DFT results

Within r2SCAN+rVV10, polar orthorhombic (Pca21) Hf0.5Zr0.5O2 with Ca on 3.12% of the cation sites and W on 3.12% of the cation sites (fully relaxed, one Hf15Zr15CaWO64 special quasirandom structure (SQS), single-domain, x_1 along the long axis and x_3 along P, with P referenced to fluorite) is found to have a clamped-ion e33 of 0.63 C/m², an e33^int of -2.23 C/m² and a C33 at fixed internal atomic coordinates of 436 GPa.